{"formula": "tetragonal Ta3Mn(110) slab", "sg": "P4/mmm", "case": "4.4 Å thick", "xc": "HISS+SOC", "work function [eV]": 4.69}
{"formula": "tetragonal BaZn2AsSb(100) slab", "sg": "P4/nmm", "case": "7.3 Å thick", "xc": "PBEsol", "work function [eV]": 3.71}
{"formula": "tetragonal Nb2WCrC2(110) slab", "sg": "P4mm", "case": "6.7 Å thick", "xc": "r2SCAN", "work function [eV]": 4.39}
{"formula": "tetragonal La5CS4(110) slab", "sg": "I4/m", "case": "12.9 Å thick", "xc": "PBEsol", "work function [eV]": 2.48}